Simulation summary

r²SCAN run on lanthanum lutetium oxide (space group Pnma), barium at the lanthanum position, 1/8 substitution finished: ΔE_sub = 3.94 eV
LDA run on Nb (space group Im-3m), Ru substituting for Nb, 1 in 32 (remark: doubtful: it includes the strain energy of another functional's geometry) finished: ΔE_sub = -0.88 eV
SOGGA11 run on YMnGeO₅ (space group P-1), antimony at the germanium position, 1/4 substitution (remark: doubtful: it includes the strain energy of another functional's geometry) finished: ΔE_sub = 1.88 eV
HSE06 run on Mg₂OS (space group Pmmn), phosphorus at the sulfur position, 1/8 substitution finished: ΔE_sub = 3.30 eV
PBEsol run on CsSiTe₃ (space group Cc), phosphorus at the silicon position (site 1 of 2), 1/8 substitution finished: ΔE_sub = 1.12 eV
r2SCAN+D4 run on In5Ga3Te2Se6 (space group P1), Bi substituting for Se (site 3 of 6), 1 in 12 finished: ΔE_sub = 2.19 eV
SevenNet-l3i5 (machine-learned potential) run on HfMnIr₂ (space group Fm-3m), rhodium at the iridium position, 1/16 substitution finished: ΔE_sub = -0.29 eV
PBEsol run on HfIrAl₅ (space group P4/mmm), tantalum at the hafnium position, 1/4 substitution finished: ΔE_sub = 1.20 eV
r2SCAN+rVV10 run on SrCa₂Pd₂ (space group P4/mbm), gold at the palladium position, 1/12 substitution finished: ΔE_sub = -0.43 eV
vdW-DF2 run on Cd₇S₅Se₂ (space group I-4m2), antimony at the selenium position, 1/4 substitution (remark: doubtful: it includes the strain energy of another functional's geometry) finished: ΔE_sub = 1.90 eV
PET-OMat-S (machine-learned potential) run on TbGa₆ (space group P4/nbm), silicon at the gallium position (5-fold site), 1/24 substitution finished: ΔE_sub = 0.37 eV
r²SCAN run on MnGaGe (space group P4/nmm), Co substituting for Mn, 1 in 8 finished: ΔE_sub = 0.26 eV
r²SCAN run on Sc₄BBi₂ (space group I4/mmm), tin at the bismuth position, 1/10 substitution finished: ΔE_sub = -0.08 eV
vdW-DF3-opt2 run on Ge₇S₃SeTe₃ (space group P1), tin at the germanium position (site 3 of 7), 1/14 substitution (remark: doubtful: it includes the strain energy of another functional's geometry) finished: ΔE_sub = 0.00 eV
vdW-DF2 run on Rb₃IrO₄ (space group I4/mmm), rhodium at the iridium position, 1/4 substitution (remark: doubtful: it includes the strain energy of another functional's geometry) finished: ΔE_sub = 1.15 eV
r²SCAN run on Sr₂AgAuO₄ (space group C2/m), sodium at the strontium position, 1/6 substitution finished: ΔE_sub = 4.12 eV
r²SCAN run on W3Pd13 (space group Amm2), Nb substituting for W (next to 11 Pd and 1 W), 1 in 6 finished: ΔE_sub = -1.47 eV
vdW-DF3-opt2 run on CaAu2Ge2 (space group I4/mmm), Al substituting for Ge, 1 in 10 finished: ΔE_sub = -0.46 eV
r2SCAN+D3(BJ) run on BiSb5S2Te7 (space group P1), Sn substituting for Sb (site 2 of 5), 1 in 10 finished: ΔE_sub = -0.19 eV
HSE06+D3(BJ) run on gallium monosulfide (space group R-3m), mercury at the gallium position, 1/14 substitution (remark: doubtful: it includes the strain energy of another functional's geometry) finished: ΔE_sub = 2.09 eV
PBEsol run on Nb₃Se₄ (space group P6₃/m), palladium at the niobium position, 1/12 substitution finished: ΔE_sub = 1.78 eV
r²SCAN run on MgNiAu₆ (space group P4/mmm), copper at the nickel position, 1/4 substitution finished: ΔE_sub = -0.51 eV
r2SCAN+D3(BJ)-ATM run on Sc₄Ru₂ZnGa (space group R-3m), silver at the zinc position, 1/4 substitution finished: ΔE_sub = 0.38 eV
HSE06 run on hexagonal perovskite Ba₅Ta₄O₁₅, sulfur at the oxygen position (site 1 of 3), 1/15 substitution (remark: doubtful: it includes the strain energy of another functional's geometry) finished: ΔE_sub = 3.74 eV